[rev-vdW-DF2] BaNi3Li2 (P6/mmm): formation enthalpy = 0.02 eV/atom
[DFT (PBEsol)] Cu2GaBO4 (I-4): formation enthalpy = -1.38 eV/atom